Simulation summary

According to DFT-r2SCAN, an In atom (neighbours O at 2.11, 2.12, 2.15, 2.22, 2.24 and 2.42 Å; nearest metal Zn at 2.93 Å; 4.68 Å from the defect) at an O vacancy (charge +1; the missing O was bonded to 1 Ga and 3 Zn; nearest metals Ga at 1.9 Å, Zn at 2.1 Å, Zn at 2.8 Å, Zn at 3.1 Å and Ga at 3.3 Å) in a-InGaZnO4 cooled at a rate of 3 × 10¹² K/s (remark: not checked against measurements; a learned potential made the glass; it may ionize in a larger cell; this method's Ga and In couplings were 30 to 70% too small in two measured radicals; the isotropic part lacks core polarization; this form is never the stable one in HSE06) has an isotropic ¹¹⁵In hyperfine coupling of 57.6 MHz, a principal ¹¹⁵In hyperfine value (smallest in size) of 56.6 MHz, a principal ¹¹⁵In hyperfine value (middle in size) of 56.9 MHz and a principal ¹¹⁵In hyperfine value (largest in size) of 59.4 MHz. According to DFT-r2SCAN, an In atom (neighbours O at 2.11, 2.12, 2.14 and 2.19 Å; nearest metal Zn at 3.08 Å; 1.71 Å from the defect) with the most spin in its sphere at an O vacancy (charge +1; the missing O was bonded to 4 In; nearest metals In at 1.7 Å, In at 2.2 Å, In at 2.3 Å, In at 2.4 Å and Zn at 3.7 Å) in amorphous In-Ga-Zn-O (In:Ga:Zn = 5:1:6) (remark: not checked against measurements; a learned potential made the glass; it may ionize in a larger cell; this method's Ga and In couplings were 30 to 70% too small in two measured radicals; the isotropic part lacks core polarization; this form is never the stable one in HSE06) has an isotropic ¹¹⁵In hyperfine coupling of 2165 MHz, a principal ¹¹⁵In hyperfine value (smallest in size) of 2123 MHz, a principal ¹¹⁵In hyperfine value (middle in size) of 2127 MHz and a principal ¹¹⁵In hyperfine value (largest in size) of 2245 MHz. According to LAK on r2SCAN geometries, an In atom (neighbours O at 2.04, 2.11, 2.12, 2.15 and 2.26 Å; nearest metal Ga at 2.93 Å; 4.78 Å from the defect) at an O vacancy (charge +1; the missing O was bonded to 2 In and 1 Zn; nearest metals In at 2.1 Å, In at 2.3 Å, Zn at 2.3 Å, In at 3.0 Å and In at 3.2 Å) in amorphous In-Ga-Zn-O (In:Ga:Zn = 2:1:3) (remark: not checked against measurements; a learned potential made the glass; the isotropic part lacks core polarization; this form is never the stable one in HSE06) has an isotropic ¹¹⁵In hyperfine coupling of 117 MHz, a principal ¹¹⁵In hyperfine value (smallest in size) of 114 MHz, a principal ¹¹⁵In hyperfine value (middle in size) of 114 MHz and a principal ¹¹⁵In hyperfine value (largest in size) of 124 MHz. At the DFT-r2SCAN level, an In atom (neighbours O at 2.12, 2.15, 2.18 and 2.22 Å; nearest metal Zn at 3.06 Å; 1.7 Å from the defect) with the most spin in its sphere at an O vacancy (charge +1; the missing O was bonded to 2 In and 2 Zn; nearest metals In at 1.7 Å, Zn at 2.0 Å, Zn at 2.3 Å, Ga at 3.0 Å and In at 3.1 Å) in amorphous In-Ga-Zn oxide (In:Ga:Zn = 1:1:4) (remark: not checked against measurements; a learned potential made the glass; this method's Ga and In couplings were 30 to 70% too small in two measured radicals; the isotropic part lacks core polarization; this form is never the stable one in HSE06) shows an isotropic ¹¹⁵In hyperfine coupling of 2330 MHz, a principal ¹¹⁵In hyperfine value (smallest in size) of 2255 MHz, a principal ¹¹⁵In hyperfine value (middle in size) of 2260 MHz and a principal ¹¹⁵In hyperfine value (largest in size) of 2476 MHz. According to LAK on r2SCAN geometries, an In atom (neighbours O at 2.10, 2.14, 2.20, 2.26, 2.27 and 2.31 Å; nearest metal Zn at 3.28 Å; 4.74 Å from the defect) at an O vacancy (charge +1; the missing O was bonded to 1 In, 1 Ga and 2 Zn; nearest metals Ga at 1.7 Å, Zn at 2.2 Å, In at 2.4 Å, Zn at 2.9 Å and Ga at 3.2 Å) in amorphous In-Ga-Zn oxide (In:Ga:Zn = 1:1:2) (remark: not checked against measurements; a learned potential made the glass; the isotropic part lacks core polarization; this form is never the stable one in HSE06) has an isotropic ¹¹⁵In hyperfine coupling of 58.7 MHz, a principal ¹¹⁵In hyperfine value (smallest in size) of 55.4 MHz, a principal ¹¹⁵In hyperfine value (middle in size) of 56.0 MHz and a principal ¹¹⁵In hyperfine value (largest in size) of 64.8 MHz. At the HSE06 on r2SCAN geometries level, an In atom (neighbours O at 2.07, 2.13, 2.21 and 2.22 Å; nearest metal Zn at 3.24 Å; 2.04 Å from the defect) with the most spin in its sphere at an O vacancy (charge +1; the missing O was bonded to 4 In; nearest metals In at 2.0 Å, In at 2.3 Å, In at 2.4 Å, In at 2.8 Å and Zn at 3.7 Å) in a-InZnO (In:Zn = 2:1) (remark: not checked against measurements; a learned potential made the glass; the structure isn't a minimum in HSE06; it may ionize in a larger cell; this method's Ga and In couplings were 30 to 70% too small in two measured radicals; the isotropic part lacks core polarization; this form is never the stable one in HSE06) shows an isotropic ¹¹⁵In hyperfine coupling of 4169 MHz, a principal ¹¹⁵In hyperfine value (smallest in size) of 4070 MHz, a principal ¹¹⁵In hyperfine value (middle in size) of 4072 MHz and a principal ¹¹⁵In hyperfine value (largest in size) of 4365 MHz. According to LAK on r2SCAN geometries, an In atom (neighbours O at 2.04, 2.07, 2.10, 2.12 and 2.23 Å; nearest metal In at 3.19 Å; 2.45 Å from the defect) at an O vacancy (charge +1; the missing O was bonded to 3 In and 1 Zn; nearest metals In at 2.0 Å, In at 2.3 Å, Zn at 2.4 Å, In at 2.4 Å and Zn at 3.2 Å) in amorphous In-Ga-Zn oxide (In:Ga:Zn = 4:1:1) (remark: not checked against measurements; a learned potential made the glass; it may ionize in a larger cell; the isotropic part lacks core polarization; this form is never the stable one in HSE06) has an isotropic ¹¹⁵In hyperfine coupling of 76.0 MHz, a principal ¹¹⁵In hyperfine value (smallest in size) of 74.0 MHz, a principal ¹¹⁵In hyperfine value (middle in size) of 75.0 MHz and a principal ¹¹⁵In hyperfine value (largest in size) of 80.0 MHz. According to DFT-r2SCAN, an In atom (neighbours O at 2.08, 2.09, 2.16, 2.18 and 2.25 Å; nearest metal Ga at 3.18 Å; 4.52 Å from the defect) at an O vacancy (charge +1; the missing O was bonded to 1 In, 2 Ga and 1 Zn; nearest metals Ga at 1.8 Å, In at 1.9 Å, Ga at 2.5 Å, Zn at 2.6 Å and Ga at 3.8 Å) in amorphous In-Ga-Zn oxide (In:Ga:Zn = 1:2:1) (remark: not checked against measurements; a learned potential made the glass; this method's Ga and In couplings were 30 to 70% too small in two measured radicals; the isotropic part lacks core polarization; this form is never the stable one in HSE06) has an isotropic ¹¹⁵In hyperfine coupling of 102 MHz, a principal ¹¹⁵In hyperfine value (smallest in size) of 100 MHz, a principal ¹¹⁵In hyperfine value (middle in size) of 101 MHz and a principal ¹¹⁵In hyperfine value (largest in size) of 105 MHz. According to DFT-r2SCAN, an In atom (neighbours O at 2.06, 2.10, 2.13 and 2.19 Å; nearest metal Ga at 2.78 Å; 1.98 Å from the defect) at an O vacancy (charge +1; the missing O was bonded to 1 In, 1 Ga and 2 Zn; nearest metals Ga at 1.8 Å, In at 2.0 Å, Zn at 2.6 Å, Zn at 2.8 Å and Zn at 2.9 Å) in amorphous In-Ga-Zn-O (In:Ga:Zn = 3:1:2) (remark: not checked against measurements; a learned potential made the glass; the structure isn't a minimum in HSE06; this method's Ga and In couplings were 30 to 70% too small in two measured radicals; the isotropic part lacks core polarization; this form is never the stable one in HSE06) has an isotropic ¹¹⁵In hyperfine coupling of 803 MHz, a principal ¹¹⁵In hyperfine value (smallest in size) of 738 MHz, a principal ¹¹⁵In hyperfine value (middle in size) of 753 MHz and a principal ¹¹⁵In hyperfine value (largest in size) of 917 MHz. At the HSE06 on r2SCAN geometries level, an In atom (neighbours O at 2.07, 2.09, 2.09, 2.16 and 2.32 Å; nearest metal Ga at 3.11 Å; 2.13 Å from the defect) at an O vacancy (charge +1; the missing O was bonded to 1 In and 2 Ga; nearest metals Ga at 1.7 Å, In at 2.1 Å, Ga at 2.6 Å, Ga at 2.6 Å and Ga at 3.4 Å) in amorphous In-Ga-Zn oxide (In:Ga:Zn = 2:3:1) (remark: not checked against measurements; a learned potential made the glass; this method's Ga and In couplings were 30 to 70% too small in two measured radicals; the isotropic part lacks core polarization; this form is never the stable one in HSE06) shows an isotropic ¹¹⁵In hyperfine coupling of 355 MHz, a principal ¹¹⁵In hyperfine value (smallest in size) of 332 MHz, a principal ¹¹⁵In hyperfine value (middle in size) of 333 MHz and a principal ¹¹⁵In hyperfine value (largest in size) of 401 MHz. At the DFT-r2SCAN level, an In atom (neighbours O at 2.04, 2.07, 2.12 and 2.14 Å; nearest metal In at 3.26 Å; 2.08 Å from the defect) with the most spin in its sphere at an O vacancy (charge +1; the missing O was bonded to 3 In; nearest metals In at 2.1 Å, In at 2.1 Å, In at 2.1 Å, Ga at 3.5 Å and In at 3.8 Å) in amorphous In-Ga-Zn oxide (In:Ga:Zn = 3:1:1) (remark: not checked against measurements; a learned potential made the glass; this method's Ga and In couplings were 30 to 70% too small in two measured radicals; the isotropic part lacks core polarization; this form is never the stable one in HSE06) shows an isotropic ¹¹⁵In hyperfine coupling of 1172 MHz, a principal ¹¹⁵In hyperfine value (smallest in size) of 1126 MHz, a principal ¹¹⁵In hyperfine value (middle in size) of 1134 MHz and a principal ¹¹⁵In hyperfine value (largest in size) of 1255 MHz. According to HSE06 on r2SCAN geometries, an In atom (neighbours O at 2.04, 2.05, 2.15 and 2.15 Å; nearest metal In at 2.86 Å; 4.06 Å from the defect) at an O vacancy (charge +1; the missing O was bonded to 2 In and 2 Zn; nearest metals Zn at 2.1 Å, Zn at 2.2 Å, In at 2.3 Å, In at 2.6 Å and Zn at 3.3 Å) in a-InZnO (In:Zn = 1:2) (remark: not checked against measurements; a learned potential made the glass; it may ionize in a larger cell; this method's Ga and In couplings were 30 to 70% too small in two measured radicals; the isotropic part lacks core polarization; this form is never the stable one in HSE06) has an isotropic ¹¹⁵In hyperfine coupling of 1306 MHz, a principal ¹¹⁵In hyperfine value (smallest in size) of 1258 MHz, a principal ¹¹⁵In hyperfine value (middle in size) of 1267 MHz and a principal ¹¹⁵In hyperfine value (largest in size) of 1393 MHz. At the HSE06 on r2SCAN geometries level, an In atom (neighbours O at 2.06, 2.11, 2.14, 2.23, 2.29 and 2.40 Å; nearest metal Ga at 2.99 Å; 5.51 Å from the defect) at an O vacancy (charge +1; the missing O was bonded to 2 In and 1 Ga; nearest metals In at 2.0 Å, Ga at 3.1 Å, In at 3.1 Å, Ga at 3.2 Å and Ga at 3.2 Å) in a-InGaO (In:Ga = 1:1) (remark: not checked against measurements; a learned potential made the glass; this method's Ga and In couplings were 30 to 70% too small in two measured radicals; the isotropic part lacks core polarization; this form is never the stable one in HSE06) shows an isotropic ¹¹⁵In hyperfine coupling of 43.7 MHz, a principal ¹¹⁵In hyperfine value (smallest in size) of 42.0 MHz, a principal ¹¹⁵In hyperfine value (middle in size) of 42.3 MHz and a principal ¹¹⁵In hyperfine value (largest in size) of 46.7 MHz. At the LAK on r2SCAN geometries level, an In atom (neighbours O at 2.04, 2.09, 2.13, 2.16 and 2.21 Å; nearest metal Ga at 2.99 Å; 4.52 Å from the defect) at an O vacancy (charge +1; the missing O was bonded to 4 Zn; nearest metals Zn at 1.8 Å, Zn at 2.1 Å, Zn at 2.7 Å, Zn at 2.8 Å and Ga at 3.5 Å) in amorphous In-Ga-Zn-O (In:Ga:Zn = 1:3:6) (remark: not checked against measurements; a learned potential made the glass; the isotropic part lacks core polarization; this form is never the stable one in HSE06) shows an isotropic ¹¹⁵In hyperfine coupling of 100 MHz, a principal ¹¹⁵In hyperfine value (smallest in size) of 96.0 MHz, a principal ¹¹⁵In hyperfine value (middle in size) of 96.0 MHz and a principal ¹¹⁵In hyperfine value (largest in size) of 107 MHz. At the DFT-r2SCAN level, an In atom (neighbours O at 2.02, 2.10, 2.20, 2.21 and 2.26 Å; nearest metal Ga at 3.16 Å; 2.41 Å from the defect) at an O vacancy (charge +1; the missing O was bonded to 3 In and 1 Ga; nearest metals Ga at 1.9 Å, In at 2.1 Å, In at 2.4 Å, In at 2.5 Å and In at 3.7 Å) in amorphous In-Ga oxide (In:Ga = 3:1) (remark: not checked against measurements; a learned potential made the glass; this method's Ga and In couplings were 30 to 70% too small in two measured radicals; the isotropic part lacks core polarization; this form is never the stable one in HSE06) shows an isotropic ¹¹⁵In hyperfine coupling of 70.5 MHz, a principal ¹¹⁵In hyperfine value (smallest in size) of 66.3 MHz, a principal ¹¹⁵In hyperfine value (middle in size) of 67.8 MHz and a principal ¹¹⁵In hyperfine value (largest in size) of 77.5 MHz.